Calculated properties

| Compound | Symmetry | Method | Remark | Highest zone-center phonon [cm-1] |
|---|---|---|---|---|
| BaSr3Ti4O12 | P4/mmm | DFT (r2SCAN) | has imaginary modes; without LO-TO splitting | 777 |
| calciotantite (CaTa4O11) | - | DFT (r2SCAN) | without LO-TO splitting | 904 |